La-Ru-Sn compound La3Ru2Sn7 (No. 10) by rMS-RPBEl => density of states within about 0.4 eV of the Fermi level 0.607 states/eV per atom
Ba9In4N (P-1), neutral Ba vacancy (3-fold site), 28-atom cell, from the pure elements by HSE06 (remark: doubtful: it includes the strain energy of another functional's geometry) => formation energy 1.54 eV
Ag2CuTiS4 (I-42m), neutral Ti vacancy, 40-atom cell, from the pure elements by r2SCAN => formation energy 7.02 eV
tin bismuth selenide SnBiSe3 (No. 11), (010) surface plane, 6.0 Å film by PBEsol => surface energy 0.44 J/m2